{"compound": "Ni0.375Zn0.625TiO3", "space_group": "R-3", "system": "random alloy", "method": "r2SCAN+U", "mean nearest-neighbour Ni–O distance [Å]": 2.09, "mean nearest-neighbour Zn–O distance [Å]": 2.12}
{"compound": "Cr0.25Zr0.75N", "space_group": "Fm-3m", "system": "random alloy", "method": "r2SCAN", "mean nearest-neighbour Cr–N distance [Å]": 2.20, "mean nearest-neighbour Zr–N distance [Å]": 2.27}
{"compound": "Cd0.75Fe0.25Se", "space_group": "P63mc, no. 186", "system": "chemically disordered alloy", "method": "r2SCAN+rVV10", "mean nearest-neighbour Cd–Se distance [Å]": 2.64, "mean nearest-neighbour Fe–Se distance [Å]": 2.46}
{"compound": "Fe2Mn0.5V0.5Al", "space_group": "I4mm, no. 107", "system": "chemically disordered alloy", "method": "r2SCAN", "mean nearest-neighbour Fe–Mn distance [Å]": 2.52, "mean nearest-neighbour Fe–V distance [Å]": 2.51, "mean nearest-neighbour Mn–Al distance [Å]": 2.90, "mean nearest-neighbour V–Al distance [Å]": 2.90}